First-principles data

* beta-gallium(III) oxide (space group No. 12), complex of a Ga vacancy defect and Hf at the Ga position, charge state -2, at the Ga site coordinated by 4 O at 1.84–1.87 Å: r2SCAN meta-GGA (remark: such values missed their lab check, which had only other elements) initial-state Ga 2p core-level shift (CLS) in binding energy vs. pristine bulk, mean over 4 atoms 2.9 Å from the defect centre -0.54 eV, initial-state Ga 2p core-level shift (CLS) in binding energy vs. pristine bulk, mean over 3 atoms 3.4 Å from the defect centre -0.56 eV
* gallium(III) arsenide, complex of Li at an interstitial site and Zn at the Ga position, charge state 0: r2SCAN meta-GGA (remark: such values missed their lab check, which had only other elements; one k-point can split like atoms by about 0.3 eV) initial-state Ga 2p core-level shift (CLS) in binding energy vs. pristine bulk, mean over 4 atoms 3.2 Å from the defect centre 0.06 eV, Ga 2p binding energy shift relative to defect-free bulk in the initial-state approximation (single atom 4.3 Å from the defect centre) 0.14 eV, initial-state Ga 2p core-level shift (CLS) in binding energy vs. pristine bulk, mean over 3 atoms 5.1 Å from the defect centre -0.11 eV, initial-state Ga 2p core-level shift (CLS) in binding energy vs. pristine bulk, mean over 2 atoms 5.9 Å from the defect centre 0.15 eV
* CuAu-type InGaAs2, complex of Te at the As position and Be at the Ga position, net charge 0 e, In/Ga ordering on alternate (001) planes, unlike the near-random real alloy: r2SCAN meta-GGA (remark: such values missed their lab check, which had only other elements; one k-point can split like atoms by about 0.3 eV) Ga 2p binding energy shift relative to defect-free bulk in the initial-state approximation (single atom 3.5 Å from the defect centre) 0.23 eV, initial-state In 3d core-level shift (CLS) in binding energy vs. pristine bulk, mean over 2 atoms 3.5 Å from the defect centre 0.21 eV, initial-state Ga 2p core-level shift (CLS) in binding energy vs. pristine bulk, mean over 2 atoms 4.2 Å from the defect centre -0.01 eV, In 3d binding energy shift relative to defect-free bulk in the initial-state approximation (single atom 4.3 Å from the defect centre) -0.03 eV, initial-state In 3d core-level shift (CLS) in binding energy vs. pristine bulk, mean over 2 atoms 5.0 Å from the defect centre -0.08 eV, Ga 2p binding energy shift relative to defect-free bulk in the initial-state approximation (single atom 5.1 Å from the defect centre) -0.09 eV
* gallium(III) nitride, complex of Be at an interstitial site and B at the Ga position, charge state +2: r2SCAN meta-GGA (remark: such values missed their lab check, which had only other elements) initial-state Ga 2p core-level shift (CLS) in binding energy vs. pristine bulk, mean over 2 atoms 2.9 Å from the defect centre 1.48 eV, initial-state Ga 2p core-level shift (CLS) in binding energy vs. pristine bulk, mean over 2 atoms 3.1 Å from the defect centre 1.06 eV, Ga 2p binding energy shift relative to defect-free bulk in the initial-state approximation (single atom 3.2 Å from the defect centre) 0.91 eV, Ga 2p binding energy shift relative to defect-free bulk in the initial-state approximation (single atom 3.5 Å from the defect centre) 0.92 eV, initial-state Ga 2p core-level shift (CLS) in binding energy vs. pristine bulk, mean over 2 atoms 3.6 Å from the defect centre 0.76 eV